According to RPBE//rev-vdW-DF2, Al/Ru-terminated RuAl(110) with adsorbed Ru(C2H4)F4 (remark: the same calculation in rev-vdW-DF2 missed its lab check; some starts fell apart, so it may be short-lived) has a formation energy relative to Ru(s), CH4(g), HF(g) and H2(g) of 2.07 eV. At the r²SCAN+rVV10//rev-vdW-DF2 level, the CFC(O)O adsorbate on Ir(100) (remark: the same calculation in rev-vdW-DF2 missed its lab check) shows a formation energy relative to H2O(g), CH4(g), HF(g) and H2(g) of 3.22 eV.